DFT results

## N in an interstitial site at the (011) twin boundary of MnP-structured NiSi, most stable site, one solute atom per 0.66 nm²
r²SCAN results
Bader charge of the N solute: -2.28 e
Voronoi volume of the N solute: 9.9 Å³